DFT-r2SCAN gives a free-standing 0.73 nm thick (110) film of Ag [Fm-3m] (5 atomic layers) (remark: not checked against measurements) a per-atom excess energy E_exc vs. bulk (0 K) of 0.315 eV atom⁻¹ and an excess energy per unit nominal surface area at 0 K of 1.06 J m-2.

r2SCAN with HSE06 band edges gives a silver interstitial defect in β-Ga2O3 [C2/m] (remark: a lower state may be missing; less sure for a partly filled d or f shell; the host's gap may be too narrow) a (+1/+2) CTL above the VBM of 1.21 eV and a (+1/+2) CTL below the CBM of 2.99 eV.

r2SCAN on r2SCAN+rVV10 geometries gives an N atom (in AlCl2H5HfN3; bonded to 2 H and Hf) of the adsorbed product of the step Hf-N-H* + AlCl3 → Hf-N-AlCl2* + HCl (earlier: HfCl4 binds at N-H and loses Cl as HCl, then NH3 replaces the grafted group's Cl with NH2, releasing HCl (three times)) on β-Si3N4(0001) with 6.0 NH2 and 6.0 NH per nm² (coverage 0.67 per nm²) (remark: the product may have lower forms) an initial-state Bader charge of N (no core hole) of -1.37 e, a q_Bader(N) with the core hole (hole charge included) of -1.24 e and a change in adsorbate Bader electron population from the ground state to the core-hole state (overestimates electron transfer) of 0.19.

r2SCAN+rVV10//rev-vdW-DF2 predicts that an adlayer of SiF on Mo(110) (1.12 nm² cell) has an adlayer energy of formation normalized per adsorbate, 0.9 adsorbates per nm², reference gases HF, SiH4 and H2 of -2.83 eV, an adlayer energy of formation normalized per adsorbate, 3.6 adsorbates per nm², reference gases HF, SiH4 and H2 of -2.87 eV, an adlayer energy of formation normalized per adsorbate, 7.1 adsorbates per nm², reference gases HF, SiH4 and H2 of -2.89 eV, an adlayer energy of formation normalized per adsorbate, 8.9 adsorbates per nm², reference gases HF, SiH4 and H2 of -2.77 eV, an adlayer energy of formation normalized per adsorbate, 10.7 adsorbates per nm², reference gases HF, SiH4 and H2 of -2.66 eV and an adlayer energy of formation normalized per adsorbate, 12.5 adsorbates per nm², reference gases HF, SiH4 and H2 of -2.42 eV.

rev-vdW-DF2//r2SCAN+rVV10 gives an inhibitor layer of methoxytrimethylsilane (bound by SiMe3(OMe) → SiC4H11O* + ½ H2) on clean Cu(111) surface (1.48 nm² periodic slab model) (remark: r2SCAN+rVV10 missed its lab check on layers' densities and losses; the full layer is bonded otherwise than a lone molecule; the full layer is unfavourable at 200 °C and 100 Pa; this layer may not form) a differential reaction energy per molecule between coverages of 2 and 2.7 nm⁻² of 0.25 eV and a differential reaction energy per molecule between coverages of 2.7 and 3.4 nm⁻² of 1.39 eV.

r2SCAN+rVV10 gives adsorbed TaCl5 on the distorted bare c-TaN(100) surface (undissociated, 0.65 molecules/nm²) (remark: the thin slab distorts; the surface is metastable, as it has a lower form) a min d(Ta–Ta) (adsorbate–substrate) of 2.83 Å, a shortest bond length between an Cl atom of the adsorbate and an Ta atom of the surface of 2.44 Å, a shortest bond length between an Ta atom of the adsorbate and an N atom of the surface of 2.22 Å and a largest Ta-Cl bond length change, adsorbed minus free molecule of 0.244 Å.

rev-vdW-DF2 predicts that the reaction Zr(N(CH3)2)2* + H* → Zr(N(CH3)2)* + HN(CH3)2* on Si-terminated ZrSi2(021) (axes c < a < b) (remark: the saddle is only one stage's, and another may be higher; DFT didn't follow the whole path) has a Zr-N bond length in the transition state (breaking bond) of 2.29 Å, a r(N···H) of the newly forming bond in the transition structure of 1.50 Å, a TS imaginary mode frequency with a frozen slab (absolute value) of 899 cm-1, a net Bader charge of the adsorbate at the transition state of 0.52 e and a zero-point vibrational energy correction to the forward reaction barrier of -0.04 eV.

r2SCAN molecular dynamics gives the recoil ejection of Al from the surface of clean Al(111) surface (recoil atom: outermost Al, Al–Al bonds to surface: 9, direction: outward normal, recoil energy: 4.55 eV, cell area: 0.83 nm², temperature: 0 K, trajectories: 1) a restoring force on Al at 9.26 fs of 0.78 eV/Å, a restoring force on Al at 19.23 fs of 0.92 eV/Å, a restoring force on Al at 28.04 fs of 1.04 eV/Å, a restoring force on Al at 39.44 fs of 1.13 eV/Å, a restoring force on Al at 52.13 fs of 1.21 eV/Å and a restoring force on Al at 64.18 fs of 1.14 eV/Å.

HSE06 on r2SCAN geometries predicts that an O atom (neighbours Ga at 1.84 Å (which has 4 O), Ga at 1.87 Å (5 O), In at 2.09 Å (5 O); 2.75 Å from the defect) at an O vacancy holding one H (charge +1; as H on metal; the missing O was bonded to 1 In, 1 Ga and 1 Zn; nearest metals Ga at 2.0 Å, In at 2.3 Å, Zn at 2.5 Å, Ga at 2.8 Å and Ga at 3.2 Å) in amorphous-phase InGaZnO4 (remark: such values missed their lab check; a learned potential made the glass) has a C_Q(¹⁷O) of 6.21 MHz and an asymmetry parameter of the nuclear quadrupole interaction of 0.30.

LAK on r2SCAN geometries gives an In atom (neighbours O at 2.05, 2.12, 2.19, 2.22, 2.26 and 2.35 Å; nearest metal Zn at 3.02 Å; 4.73 Å from the defect) at an O vacancy (charge +1; the missing O was bonded to 2 In and 2 Zn; nearest metals Zn at 1.9 Å, In at 2.0 Å, In at 2.5 Å, Zn at 3.0 Å and Ga at 3.4 Å) in amorphous mixed oxide of indium, gallium and zinc in the atomic proportions 1:1:2 (remark: not checked against measurements; a learned potential made the glass; the isotropic part lacks core polarization; this form is never the stable one in HSE06) an isotropic hyperfine constant A_iso of ¹¹⁵In of 78.7 MHz, a ¹¹⁵In HFCC (smallest-magnitude principal component) of 76.0 MHz, an A_mid(¹¹⁵In) (hyperfine principal value of intermediate magnitude) of 76.6 MHz and a ¹¹⁵In A-tensor principal value (largest by absolute value) of 83.4 MHz.

transition-state theory on ωB97M-V//r2SCAN+rVV10 gives the reaction O-H* + Ru(tmm)(CO)3 → O-Ru(CO)3(tmm·H)* (Ru(tmm)(CO)3 = tricarbonyl(trimethylenemethane)ruthenium) at a full inhibitor layer of trimethoxy(phenyl)silane (bound by SiPh(OMe)3 + H* → SiC8H11O2* + CH4O; 2.1 per nm²) on amorphous SiO2 with 4.1 OH per nm² (1.45 nm² cell, gas at 10 Pa) (remark: not checked against measurements; one patch of a glass that a learned potential made; the product can fall back, so it assumes a further step that takes 1 s; the slab has a lower form; with estimated vibrations) a log10 of the net rate per site in s⁻¹ at 150 °C, for this reaction in the absence of competing ones of -13.2, a log10 of the net rate per site in s⁻¹ at 250 °C, for this reaction in the absence of competing ones of -13.4 and a log10 of the net rate per site in s⁻¹ at 350 °C, for this reaction in the absence of competing ones of -13.5.

r2SCAN+rVV10 gives cation-codoped polar orthorhombic HfO2 containing Gd (6.25% of cation sites) and Nb (6.25% of cation sites) (stress-free, one Hf28Gd2Nb2O64 SQS, monodomain, 1 = long axis, 3 = polarization direction with fluorite as the nonpolar reference) (remark: not checked against measurements) an e33 piezoelectric coefficient of -1.51 C/m2, an e31 piezoelectric coefficient of -1.76 C/m2, an e32 piezoelectric coefficient of -1.55 C/m2, an e15 piezoelectric coefficient of -0.25 C/m2 and an e24 piezoelectric coefficient of 0.70 C/m2.

rev-vdW-DF2 gives the reaction Al(N(CH3)2)3* → Al(N(CH3)2)2* + N(CH3)2* on Al-terminated θ-CuAl2(001) (remark: this method missed its lab check) a barrier height from the adsorbed reactant to the transition state of 0.87 eV and a transition-state level on the energy profile, with the gas-phase reactant as zero of -1.82 eV.

scalar-relativistic r2SCAN predicts that a single gas-phase pair of neutral Ar and Cd atoms (lowest-energy electronic state found) (remark: the basis may hold a barely bound electron too tightly) has a ΔE from the lowest to the next-lowest electronic configuration found at R = 0.45 Å of 0.76 eV.

PBEsol on r2SCAN+rVV10 geometries gives a free-standing (100) film of 6 cation layers cut from body-centred tetragonal (P42/mnm) GaN (clean slab, indexed to a 5.5 × 5.5 × 3.2 Å bulk cell) (remark: not checked against measurements) an E_surf (mean of both faces) of 1.2 J m-2, a relative energy (bulk P63mc wurtzite taken as zero) of 333.7 meV per cation, an energy of the crystal that it was cut from relative to the bulk wurtzite (P63mc) phase of 114.1 meV per cation and an absolute difference in E_vac between the top and bottom surfaces of 0.00 eV.

r2SCAN+rVV10 gives a substrate-free ZrO2 film 5 cation layers thick, cut parallel to the (111) plane of the monoclinic P21/c crystal (4 HF(ads) per side per cell, cell area 49 Å²) (remark: not checked against measurements; sensitive to the arrangement of H; the k-mesh can miss a band edge) a mean IE of the two faces of 7.86 eV, an electron affinity averaged over both surfaces of 3.61 eV and a calculated energy gap (counting any surface states) of 4.2 eV.

DFT-r2SCAN gives a zirconium-for-hafnium substitution in ferroelectric orthorhombic HfO2 (remark: this charge state isn't settled) a dNN(Zr–O) at q = +1 of 2.03 Å and an off-center displacement of Zr (charge state +1) of 0.10 Å.

ωB97X-D3(BJ) predicts that gaseous Ni(MeCp)(OH) (name: hydroxo(methylcyclopentadienyl)nickel) has a shortest Ni–C bond length (central atom to ligand) of 2.147 Å, a longest center-to-ligand Ni–C distance of 2.185 Å, a R_Ni–O of 1.761 Å and a MeCp-Ni-O angle of 164 degrees.

B2GP-PLYP-D3(BJ)//ωB97X-D3(BJ) gives the gas-phase ion-pair formation e⁻ + SiH2FI → SiH2I⁺ + F⁻ + e⁻ (remark: not checked against measurements) a reaction threshold energy from thermochemistry at 0 K of 10.57 eV.

r2SCAN with HSE06 band edges predicts that a chromium-for-aluminum substitution in AlAs (remark: less sure for a partly filled d or f shell; this method missed its lab check) has a (0/+1) CTL above the VBM of 0.56 eV, a (0/+1) CTL below the CBM of 1.53 eV, a (-1/0) CTL above the VBM of 1.32 eV and a (-1/0) CTL below the CBM of 0.77 eV.

DFT-r2SCAN gives an O atom (bonded to 1 In and 3 Zn; 3.64 Å from the defect) at an O vacancy (charge +2; the missing O was bonded to 3 In; nearest metals In at 2.1 Å, In at 2.3 Å, In at 2.9 Å, Zn at 2.9 Å and Zn at 3.1 Å) in amorphous In-Zn oxide (In:Zn = 1:5) (remark: such values missed their lab check; a learned potential made the glass; includes a lasting rearrangement of the glass) a C_Q(¹⁷O) of -1.86 MHz and an asymmetry parameter of the nuclear quadrupole interaction of 0.56.

r2SCAN-D4//ωB97X-D3(BJ) gives the prereaction complex for the ligand exchange MoO2Br2(g) + Al(CH3)2Cl(g) → MoO2BrCl(g) + Al(CH3)2Br(g) (spin multiplicity 1) (remark: not checked against measurements) an enthalpy change from the free reactants at 298 K of -78.2 kJ/mol.

DFT-r2SCAN predicts that an O atom (bonded to 2 In and 1 Ga; 2.55 Å from the defect) at an O vacancy holding one H (charge -1; as H on metal; the missing O was bonded to 2 In and 1 Ga; nearest metals Ga at 1.5 Å, In at 1.7 Å, In at 2.3 Å, Ga at 3.8 Å and In at 3.9 Å) in amorphous mixed oxide of indium, gallium and zinc in the atomic proportions 2:1:1 (remark: such values missed their lab check; a learned potential made the glass; metals trap two of the electrons, and in HSE06 such forms are almost never as stable as charge +1) has a C_Q(¹⁷O) of 5.65 MHz and an asymmetry parameter of the nuclear quadrupole interaction of 0.23.

HISS predicts that F on O's site in amorphous Ga-Zn oxide (Ga:Zn = 5:1) (at an O site originally bonded to Ga at 1.83 Å, Ga at 1.86 Å, Ga at 1.93 Å, Fermi level at the conduction band minimum, against ½F2 and ½O2) (remark: a learned potential made the glass; not checked against measurements; one site in one model) has an E_form, charge state +1 of 1.07 eV.

rev-vdW-DF2 predicts that Cu4Al [P213] has an atomic volume of 12 Å3/atom.

ωB97M-V//PBE0-D3(BJ) predicts that gaseous Fe(dmp)2 (dmp: 3-dimethylaminopropyl) (remark: a ground state's spin is unsure) has a ΔET–Q (E_triplet − E_quintet) of 15.0 kJ/mol.

DFT (LDA) gives yttrium-doped wurtzite Al0.67Sc0.33N (16.7% of cation sites) ((0001) thin film under -1% biaxial strain, one quasirandom Al24Sc16Y8N48 supercell) (remark: not checked against measurements) a cell length a of 3.358 Å and a unit-cell parameter c of 4.970 Å.

harmonic transition-state theory on r2SCAN+rVV10//rev-vdW-DF2 gives surface decomposition of CHCHCHCH* to CHCHCHC* + H* on the Si termination of tetragonal-phase MoSi2(112) (remark: the same calculation in rev-vdW-DF2 missed its lab check on barriers) a base-10 logarithm of the forward reaction rate constant in s⁻¹ at 200 °C of 4.1, a base-10 logarithm of the forward reaction rate constant in s⁻¹ at 300 °C of 5.8, a base-10 logarithm of the forward reaction rate constant in s⁻¹ at 400 °C of 6.9 and a log10 of the backward rate constant in site⁻¹ s⁻¹ at 300 °C and unit coverages of 1.8.

transition-state theory on CCSD(T)//PBE0-D3(BJ) predicts that the gas-phase reaction GeCp2 + H2O → GeCp(OH) + CpH (remark: not checked against measurements; the barrier from the reactants' complex may be much higher) has a decadic logarithm of the rate per molecule (s⁻¹) at T = 200 °C with 100 Pa of the co-reactant of -5.1, a decadic logarithm of the rate per molecule (s⁻¹) at T = 300 °C with 100 Pa of the co-reactant of -3.8 and a decadic logarithm of the rate per molecule (s⁻¹) at T = 400 °C with 100 Pa of the co-reactant of -2.9.

r2SCAN+rVV10 predicts that a Cl atom (bonded to Si of the surface) of reacted Cl2 (split into Cl (on Si) and Cl (with no bond to the surface)) on Si(100)-(2×1), with one NH2 and one H on each dimer, and every NH2 on the same side of the row (coverage 0.85 per nm²) (remark: other products may be lower) has a length of the Cl-Si bond to the substrate of 2.12 Å and a vertical offset Δz from the highest non-H atom of the pre-adsorption surface of 0.2 Å.

ωB97M-V/SMD//B3LYP-D4 gives the aqueous cleavage of the Si-N bond of Si(OH)3-NH2 (a cluster model of silicon nitride) by acetic acid (3 further explicit waters, etchant at 1 mol/L, associative path) (remark: this method missed its lab check) an electronic energy ΔE of the prereaction complex referenced to the free reactants of -58.5 kJ/mol, an electronic energy of the Si–O bond-forming first transition state with respect to the separated reactants of -45.1 kJ/mol, a ΔEel(separated reactants → intermediate adduct) of -93.8 kJ/mol, an electronic energy ΔE of the second TS (rupture of the Si–N bond) measured from the separated reactants of -52.6 kJ/mol and a relative electronic energy of the product complex (separated reactants set to zero) of -81.8 kJ/mol.

ωB97X-D3(BJ) gives the post-reaction complex of the ligand exchange MoF5 + Si2H6 → MoHF4 + SiH3SiH2F in the gas phase (S = 1/2) a relative entropy at 298 K and 1 bar (vs. separated reactants) of -145.4 J/(mol K), a net charge of the first reactant fragment from Hirshfeld population analysis of -0.15 e and a net spin population (α − β) on the first reactant moiety of 0.99.